Calculated properties

crystal & symmetry & case & theory & remark & result \\
\hline
trigonal Ca$_2$AgZn$_3$As$_4$ & P$\bar{3}$m1, #164 & - & r²SCAN & - & mean atomic volume 21.2 Å³/atom \\
cubic La$_3$Bi$_5$O$_{12}$ & I$\bar{4}$3m, #217 & - & HSE06 & - & computed lowest direct bandgap 3.91 eV \\
tetragonal Y$_4$Sb$_3$O(001) surface & P4/nmm, #129 & - & r²SCAN & on the second side of (001), next to Sb and Y & energy barrier for dissociating gaseous H$_2$ on the surface (r²SCAN) 1.68 eV; r²SCAN barrier height ΔE‡ for dissociating adsorbed H$_2$ 1.87 eV; energy of the H$_2$ dissociation transition state with the r2SCAN functional 1.68 eV; r2SCAN energy of H$_2$ fragments coadsorbed on neighboring sites 1.46 eV \\
triclinic Zr$_2$VW$_2$ReO$_{16}$ & P$\bar{1}$, #2 & - & r²SCAN+rVV10 & - & computed energy gap 1.38 eV \\
HoTe3 & P-3m1 & - & r²SCAN+D4 & - & enthalpy of formation -0.92 eV atom⁻¹ \\
orthorhombic Ba$_3$Sr$_2$(BO$_3$)$_3$Br & C222$_1$, #20 & - & r²SCAN+rVV10 & - & magnetic moment per atom 0.00 μB/atom \\
Sc2Ir3Al9 & Cmcm & (110) surface & r²SCAN & - & specific surface energy 1.73 J/m2 \\
HgSc2SnS6 & I41/amd & - & HSE06 & - & computed energy gap 2.04 eV \\
AlSiS & R-3m & - & HSE06 & - & magnetic moment per atom 0.00 μB/atom \\
tetragonal Ag$_2$CuPSe$_4$ & I$\bar{4}$, #82 & - & the study of doping limits (r²SCAN, against HSE06's band edges) & - & p-type pinning energy relative to the VBM -0.14 eV; n-type pinning energy below the CBM 0.74 eV \\
orthorhombic BaWS$_4$(210) surface & Pnma, #62 & - & r²SCAN+rVV10 & perhaps lowered by a distortion & specific surface energy 0.30 J/m2 \\
CuTaO3 & R-3c & (10-14) surface & r²SCAN & - & specific surface energy 0.94 J/m2 \\
orthorhombic CsMgScSe$_2$S & Cmcm, #63 & - & r²SCAN+rVV10 & - & mean atomic volume 27.6 Å³/atom \\
rhombohedral Ca$_7$GeNb$_8$F$_{48}$ & R3m, #160 & - & r²SCAN & the magnetic order is undecided & maximum local magnetic moment 0.50 μ_B; magnetization 0.08 T; energy change from FM to the most stable non-FM ordering 0.0 meV per magnetic atom \\
orthorhombic Pb$_3$O$_5$ & Cmce, #64 & - & r²SCAN & - & mean atomic volume 15.2 Å³/atom \\
hexagonal Y$_7$Pt$_3$ & P6$_3$mc, #186 & - & r²SCAN & - & magnetic moment per atom 0.25 μB/atom \\
tetragonal Cu$_2$NiAlS$_4$ & I$\bar{4}$, #82 & - & r²SCAN & - & enthalpy of formation -0.66 eV atom⁻¹ \\
lime (CaO) & - & - & RPA on RPBE's orbitals, for r²SCAN+rVV10's lowest face & - & γ$_{RPA}$ 0.84 J/m2 \\
Cd2Ta2O7 & Fd-3m & (111) surface & r²SCAN & - & specific surface energy 1.43 J/m2 \\
orthorhombic FeZrF$_6$ & Immm, #71 & - & r²SCAN+U & - & crystallographic density D$_x$ 3.20 g/cm3; energy relative to competing phases 22 meV/atom \\
triclinic Mn$_2$Fe$_7$Si$_3$ & P$\bar{1}$, #2 & - & r²SCAN & - & mean atomic volume 11.8 Å³/atom \\
orthorhombic NiInHfTe$_2$ & Pmna, #53 & - & r²SCAN & - & mean atomic volume 26.3 Å³/atom \\
tetragonal Cu$_4$AgAu$_3$(101) surface & I4/mmm, #139 & - & the study of adsorption in HSE06+D4 (starting from r²SCAN's structures) & - & adsorption energy ΔE_O calculated with HSE06+D4 1.61 eV \\
Rb5AsSe4 & P21 & - & HSE06+D3 & - & magnetic moment per atom 0.00 μB/atom \\